1. AlI3O9 (No. 173): DFT-PBE calculated density 4.752 g/cm^3, average nearest-neighbor distance ⟨dNN⟩ 1.881 Å, unit-cell parameter a 9.105 Å, cell parameter along the c axis 5.371 Å, ⟨d⟩ from the Al site to its 6 NNs 1.934 Å
2. Nb3CN2 (No. 71): DFT-PBE calculated density 8.023 g/cm^3, average nearest-neighbor distance ⟨dNN⟩ 2.188 Å
3. cubic aluminum nitride (No. 216): DFT-PBEsol calculated density 3.241 g/cm^3, average nearest-neighbor distance ⟨dNN⟩ 1.896 Å, unit-cell parameter a 4.379 Å, ⟨d⟩ from the Al site to its 4 NNs 1.896 Å; vs expt.: a = 4.38 Å (zincblende, 298 K); AlN (wurtzite, P63mc): density = 3230 kg/m³ (300 K)
4. LaTiFe4Si4 (No. 12): DFT-PBE calculated density 5.939 g/cm^3, average nearest-neighbor distance ⟨dNN⟩ 2.376 Å, unit-cell parameter a 10.22 Å, b 3.932 Å, cell parameter along the c axis 7.830 Å, angle β between the conventional lattice vectors a and c 111.8 deg
5. Hf3P2S3 (No. 189): DFT-PBE calculated density 7.410 g/cm^3, average nearest-neighbor distance ⟨dNN⟩ 2.563 Å, unit-cell parameter a 7.097 Å, cell parameter along the c axis 3.563 Å, ⟨d⟩ from the P site to its 6 NNs 2.804 Å
6. lutetium fluoride (No. 164), -1.2% uniaxial deformation along [0001]: DFT-PBE calculated density 7.043 g/cm^3, mean transverse strain ε_trans 0.116 %; vs expt.: unstrained LuF3 (Pnma): density = 8.3 g/cm³
7. Pb2Sb2O5 (No. 164): rVV10 calculated density 7.949 g/cm^3, average nearest-neighbor distance ⟨dNN⟩ 2.444 Å, unit-cell parameter a 3.630 Å, cell parameter along the c axis 13.51 Å, ⟨d⟩ from the Pb site to its 6 NNs 2.611 Å
8. WTiS2Se2 (No. 187): PBE+D3(BJ) calculated density 6.596 g/cm^3, average nearest-neighbor distance ⟨dNN⟩ 2.477 Å, unit-cell parameter a 3.270 Å, cell parameter along the c axis 12.34 Å, ⟨d⟩ from the Ti site to its 6 NNs 2.520 Å
9. InAlN2 (P3m1): DFT-PBEsol calculated density 5.480 g/cm^3, average nearest-neighbor distance ⟨dNN⟩ 1.953 Å, unit-cell parameter a 3.304 Å, cell parameter along the c axis 5.442 Å, ⟨d⟩ from the In site to its 4 NNs 2.111 Å
10. Sc2Al3BN6 (No. 8): DFT-PBEsol calculated density 3.438 g/cm^3, average nearest-neighbor distance ⟨dNN⟩ 1.810 Å, unit-cell parameter a 11.39 Å, b 3.147 Å, cell parameter along the c axis 7.287 Å, angle β between the conventional lattice vectors a and c 100.9 deg
11. VTiC2 (P-6m2): DFT-r2SCAN calculated density 5.354 g/cm^3, average nearest-neighbor distance ⟨dNN⟩ 2.096 Å, unit-cell parameter a 3.051 Å, cell parameter along the c axis 4.725 Å, ⟨d⟩ from the Ti site to its 6 NNs 2.175 Å
12. SrCaZr2O6 (No. 225): DFT-r2SCAN calculated density 4.787 g/cm^3, average nearest-neighbor distance ⟨dNN⟩ 2.236 Å, unit-cell parameter a 8.260 Å, ⟨d⟩ from the Zr site to its 6 NNs 2.065 Å
13. BaSrTi2O6 (P4/mmm), P4/mmm order with 67% unlike pairs: DFT-PBE calculated density 5.455 g/cm^3, average nearest-neighbor distance ⟨dNN⟩ 2.157 Å
14. PtRu5 (Pmmm): DFT-PBE calculated density 13.76 g/cm^3, average nearest-neighbor distance ⟨dNN⟩ 2.663 Å, unit-cell parameter a 2.706 Å, b 3.828 Å, cell parameter along the c axis 8.163 Å, ⟨d⟩ from the Ru site to its 12 NNs 2.705 Å
15. Pd2GeSi (P21/m): DFT-PBEsol calculated density 8.563 g/cm^3, average nearest-neighbor distance ⟨dNN⟩ 2.449 Å, unit-cell parameter a 5.624 Å, b 3.505 Å, cell parameter along the c axis 6.169 Å, angle β between the conventional lattice vectors a and c 90.02 deg
16. Ge7Sn (No. 38): DFT-PBEsol calculated density 5.341 g/cm^3, average nearest-neighbor distance ⟨dNN⟩ 2.484 Å, unit-cell parameter a 4.097 Å, b 8.198 Å, cell parameter along the c axis 11.61 Å, ⟨d⟩ from the Sn site to its 4 NNs 2.586 Å